DFT results

| Compound | Case | Method | Remark | Result |
|---|---|---|---|---|
| gaseous RuMeCl2⁻ | triplet, anion of: dichloro(methyl)ruthenium | r2SCAN-D4//ωB97X-D3(BJ) | the singlet is spin-contaminated, so the true gap is probably about twice this | E(singlet) − E(triplet) 0.39 eV |
| tetragonal SrTiO$_{3}$(001) exposing a bare SrO surface plane | etch step Cl2(g) → Cl (on 1 O and 2 Sr) + Cl (on 2 Sr) (Cl2 breaking its Cl-Cl bond), 1.21 nm² cell | rev-vdW-DF2//r2SCAN+rVV10 | not checked against measurements | reaction energy relative to the separated reactants -1.97 eV |
| interstitial H near the interfaces of ZrO$_{2}$ over SiO$_{2}$ on Si(001) | 1.0 Å into the Si from interface 1, the upper (001) face of Si against SiO2, bonded to 2 Si at charge +1, bonded to 1 Zr at charge -1 | DFT-r2SCAN | one site in one model; one charge is only metastable; a lower state of another sort isn't counted; its depth differs with its charge; the same calculation in HSE06 missed its lab check | (0/-1) charge transition level above the Si VBM -1.03 eV |
| a single Mo adatom on Cu(100) with Ge in a quarter of its top layer | - | transition-state theory on r2SCAN+rVV10 | not checked against measurements; the adatom is metastable, as it's lower once it enters or rearranges the surface; the added element's arrangement is assumed | site-to-site jump frequency per path along the easiest direction at 25 °C 27000 s⁻¹; site-to-site jump frequency per path along the easiest direction at 100 °C 1.1e+06 s⁻¹; site-to-site jump frequency per path along the easiest direction at 250 °C 7.9e+07 s⁻¹; site-to-site jump frequency per path along the easiest direction at 400 °C 8.4e+08 s⁻¹ |
| gas-phase reaction TiCp(NH2)3 → TiCp(NH2)2 + NH2 | - | CCSD(T)//PBE0-D3(BJ) | not checked against measurements | bond dissociation enthalpy, ΔH_298 322.9 kJ/mol |
| Sr-doped polar orthorhombic ZrO$_{2}$ (Pca2₁) with Sr on 3.12% of cation sites and charge-compensating vacancies on 1.56% of O sites | (111) film at -3% biaxial strain, one quasi-random Zr31SrO63 cell, lowest unconstrained path found for polarization reversal in 32 formula units | HSE06 on r2SCAN+rVV10 geometries | - | computed E$_{gap}$ (at the transition state) 5.14 eV |
| baddeleyite-type HfO$_{2}$ | $\mathrm{Ru_{i}}$, net spin 0 μB at charge 0 and 1 μB at charge -1, in a metastable form at charge 0 | DD-r2SCAN | a lower electronic state was found; one charge is never the lowest (negative U); such values missed their lab check | vertical emission energy for radiative capture of an electron by the defect in charge state 0 0.11 eV; Franck-Condon photoionization energy for electron release from charge -1 3.32 eV |
| Hf(OEt)4 adsorbed on 4H-SiC(0001), with one OH on each top Si atom | coverage 0.56 per nm², intact | rev-vdW-DF2//r2SCAN+rVV10 | not checked against measurements; an idealized termination; counts from the monomer, though the vapour can be largely dimers; at best metastable, as a reacted form is lower in r2SCAN+rVV10 | E$_{ads}$ (negative for stable adsorption) -1.05 eV |
| NH$_{2}$/H-terminated AlN(10$\bar{1}$0), with one NH$_{2}$ per surface Al and one H per surface N | reaction N-H* + AlMe3 → N-AlMe2* + CH4 (first ligand exchange), 0.93 nm² cell | ωB97M-V//r2SCAN+rVV10 | r2SCAN+rVV10 missed its lab check on barriers; a higher saddle may lie on the way; other bonds change too | E$_{a}$ from the adsorbed state 1.28 eV; transition-state energy relative to the separated reactants -0.18 eV; reverse barrier from the adsorbed products 1.04 eV |
| the aqueous reaction SiF2(SiH3)2 + H2O → SiF2(OH)(SiH3) + SiH4 | undissociated molecules at 1 mol/L in pure water, no explicit solvent | DLPNO-CCSD(T)/CBS//B3LYP-D4 plus ωB97M-V/SMD solvation | checked against only a few measurements | ΔG$_{rxn}$ at 25 °C -129.5 kJ/mol |
| Ru(0001) (clean surface) | C atom (bonded to 2 H, C and S) of intact adsorbed BuSH, coverage 0.99 per nm² | r2SCAN ΔSCF on r2SCAN+rVV10 geometries | its lab check passed, but had no case like this; at best metastable, as a reacted form is lower | C 1s binding energy (referenced to the Fermi level, calibrated to one measured line) 284.94 eV |
| gas-phase reaction SeMe(NHtBu) → SeMe + NHtBu | - | a collision-limit estimate on ωB97M(2)//PBE0-D3(BJ) | not checked against measurements | log₁₀ of the upper-bound high-pressure-limit rate coefficient in s⁻¹ at 200 °C -6.8; log₁₀ of the upper-bound high-pressure-limit rate coefficient in s⁻¹ at 300 °C -2.3; log₁₀ of the upper-bound high-pressure-limit rate coefficient in s⁻¹ at 400 °C 0.9 |